With GGA-PBEsol, we obtain for Se-site As (3-fold site) in monoclinic CdRbSe2Tl (space group C2/m) (1 of 12 replaced) a total magnetic moment per cell of 0.993 Bohr magnetons and a highest spin moment of any atom of 0.272 Bohr magnetons.
With r²SCAN, we obtain for the (10-10) face of rhombohedral AcSe2Tl (space group R-3m) (13.0 Å thin film) an electron affinity of 3.02 eV.
With GGA-PBEsol, we obtain for the (010) surface of Pb3S2Se (space group C2/c) (12.7 Å film) a calculated Eg of 0.90 eV.
With r2SCAN+rVV10, we obtain for In-site Al in tetragonal AgCd2InS4 (space group I-42m) (1 of 5 replaced) a substitution energy of -1.35 eV.
With GGA-PBEsol, we obtain for a neutral I vacancy (6-fold site) in Ba4BiI5 (space group Immm) (30-atom cell) a total magnetic moment per cell of 0.972 Bohr magnetons and a highest spin moment of any atom of 0.068 Bohr magnetons.
Calculations on Cd-site Al in trigonal CdNa2STe (space group P3m1) (1 of 9 replaced) with HSE06 yield a calculated largest gap near EF of 2.091 eV and a calculated HOMO-LUMO gap of 0.000 eV.
Calculations on the (100) face of tetragonal Na2NiO2Rb (space group I4/mmm) (9.3 Å thin film) with GGA-PBEsol yield a density of states N(E) averaged over approximately EF ± 0.2 eV of 0.773 states/eV per atom, an electron spin polarization in an energy window around EF of -99.87 % and a highest spin moment of any atom of 0.833 Bohr magnetons.
With r²SCAN, we obtain for Y substituting for Ba in Ba2SrInO (space group P4/mmm) (1 in 12) a density of states N(E) averaged over approximately EF ± 0.4 eV of 0.586 states/eV per atom.
With r2SCAN+rVV10, we obtain for Co-site Ca in C15 Co2Ti (space group Fd-3m) (1 of 16 replaced) (remark: doubtful: it includes the strain energy of another functional's geometry) a substitution energy of 4.15 eV.
With GGA-PBEsol, we obtain for the (010) face of monoclinic PbSSeSn (space group Cm) (12.6 Å thin film) an E_vac − E_VBM of 4.67 eV.
With PET-OMAD-S (machine-learned potential), we obtain for monoclinic MoNbW4 (space group C2/m) a GH of 102.4 GPa, an E_Hill of 272.2 GPa, a Poisson's ratio from the Hill-averaged bulk and shear moduli of 0.329, a vL (polycrystal) of 4.999 km s⁻¹, a vt (polycrystal) of 2.524 km s⁻¹ and a Debye temperature (elastic) of 335.0 K.
With HSE06, we obtain for the (010) face of triclinic AuGaTe3 (space group P-1) (19.2 Å thin film) an E_vac − E_VBM of 4.87 eV.
Calculations on orthorhombic AsBa2BiHg (space group Cmc21) with PET-OMat-S (machine-learned potential) yield a mean atomic volume of 37.0 Å^3/atom.
Calculations on the (100) face of orthorhombic BaP2SrZn (space group Cmc21) (8.5 Å thin film) with sX-LDA yield a calculated Eg of 0.86 eV.
Calculations on Ni substituting for Co in Heusler HfCo2Sn (space group Fm-3m) (1 in 16) with GGA-PBEsol yield a substitution energy of -0.04 eV.
With GGA-PBEsol, we obtain for La-site Zr in trigonal AtLaNiO6 (space group P312) (1 of 6 replaced) a substitution energy of -0.09 eV.